Simulation summary

Within PBEsol, rock salt zinc sulfide (relaxed from the rocksalt structure) is found to have a density of states within about 0.2 eV of the Fermi level of 0.245 states/eV per atom, a mean Fermi velocity of 3.658 10⁵ m/s and an energy relative to the wurtzite structure of 268.4 meV/atom.
monoclinic InB$_3$P$_3$As [Cm, #8] was studied in WC, where its density of states within about 0.2 eV of the Fermi level equals 0.046 states/eV per atom.
tetragonal Mn$_2$LaGeSi [I4mm, #107] (biaxially strained by +1.5% in the (001) plane, cell otherwise fixed) was studied in PBEsol, where its density of states within about 0.2 eV of the Fermi level equals 0.659 states/eV per atom, its spin polarisation near the Fermi level equals -19.76 %, its largest spin moment on one atom equals 1.944 μB, its magnetocrystalline anisotropy (positive for an easy axis) equals 0.391 meV/atom, its magnetocrystalline anisotropy per volume (positive for an easy axis) equals 3.590 MJ/m³ and its orbital moment of the most magnetic element equals 0.028 μB.
V2Re7 [P-3m1] was studied in MS0, where its density of states within about 0.2 eV of the Fermi level equals 0.777 states/eV per atom.